First-principles data

formula; space group; system; theory; remark; E_vac − E_F [eV]
MgSrBa2(1 1 0) surface; P4/mmm, #123; 18.3-Å-thick slab; r2SCAN; doubtful: the differences between the cells may be largely numerical noise or rounding; 2.52
Pt2BaSb2(1 1 0) surface; C2/m, #12; 4.8-Å-thick slab; r2SCAN; -; 3.18
Ga2Au3Y(0 0 1) surface; C2/m, #12; 12.7-Å-thick slab; HSE06; -; 3.90
AgYLaMg(1 1 0) surface; P4mm, #99; 10.6-Å-thick slab; HSE06; -; 3.33
Al4TaTi(0 1 0) surface; Cmcm, #63; 12.2-Å-thick slab; PBEsol; -; 4.20
half-Heusler RuZrSb(1 1 0) surface; -; 6.6-Å-thick slab; TM; -; 3.89
Al3PtMg3Ge2(10-10) surface; P-62m, #189; 17.5-Å-thick slab; r2SCAN; -; 3.95
Nb2V3Al; P63/mmc; (10-10) surface, 12.7 Å film; r2SCAN; -; 4.05
Ni2La2Ca(1 1 0) surface; Cmmm, #65; 12.1-Å-thick slab; r2SCAN; -; 2.56
Pd3Au4Cu; C2/m; (010) surface, 4.0 Å film; PBEsol; -; 5.45
Zn6AgAu8(10-11) surface; R-3, #148; 11.9-Å-thick slab; HSE12s; doubtful: the cells may differ in a second way, such as a distortion that only some of them made, so their differences needn't come from the stated change; 4.35
AlZn3Ca2(10-10) surface; P63/mmc, #194; 9.6-Å-thick slab; r2SCAN; -; 2.82
LaY2In3; P4/mmm; (110) surface, 8.0 Å film; r2SCAN; doubtful: the cells may differ in a second way, such as a distortion that only some of them made, so their differences needn't come from the stated change; 3.55
AuNb8(1 0 1) surface; I4/mmm, #139; 12.7-Å-thick slab; r2SCAN; -; 3.62
TlHg2WF6(0 1 0) surface; Immm, #71; 7.8-Å-thick slab; PBEsol; -; 3.68
ordered NbW0.5Mo0.5; -; film with its surfaces parallel to the (110) planes, slab thickness of about 9 Å; LDA; -; 4.76
VMo2S3Se3; Cm, #8; freestanding sheet, layer number N = 1; r2SCAN+D3(BJ); doubtful; 5.59
AlGa2Zr6; -; film with its surfaces parallel to the (10-10) planes, ca. 13 Å thick, in the ordered crystal's own setting, outermost Ga sites occupied by Zn; r2SCAN; -; 3.63
Ir5Ta(0 1 0) surface; Cmmm, #65; 5.8-Å-thick slab; vdW-DF-cx; -; 5.25
Sr2IrGe; Amm2; (010) surface, 11.8 Å film; r2SCAN+SOC; -; 3.07
VHfS2Se2; Cm, #8; freestanding sheet, 2-layer; LDA; doubtful; 5.81
RhIrTa(10-10) surface; P63/mmc, #194; 11.4-Å-thick slab; r2SCAN; -; 3.92
PtVB(1 0 0) surface; Cmcm, #63; 9.3-Å-thick slab; HSEsol; -; 4.81
TaVO4(0 1 0) surface; P21/c, #14; 7.0-Å-thick slab; LDA; -; 5.27